First-principles data

| Crystal | Space group | Functional | Result |
|---|---|---|---|
| Mn2PdGa | P4/nmm | r²SCAN | magnetic moment per atom 0.00 μ_B/atom |
| Cu2MgGeSe4 | Pmn21 | HSE | calculated bandgap 1.37 eV |